Compound  System  Method  Remark  Electric quadrupole interaction constant C_Q(⁶⁷Zn) [MHz]  Electric-field-gradient (EFG) asymmetry η
amorphous InGaZnO₄  Zn atom (bonded to 4 O; 3.61 Å from the defect) at an O vacancy holding one H (charge -1; as H on metal; the missing O was bonded to 1 In, 1 Ga and 1 Zn; nearest metals In at 1.8 Å, Zn at 1.9 Å, Ga at 2.1 Å, In at 2.7 Å and In at 3.5 Å)  r²SCAN  such values missed their lab check; a learned potential made the glass; it may ionize in a larger cell; metals trap two of the electrons, and in HSE06 such forms are almost never as stable as charge +1  20.2  0.59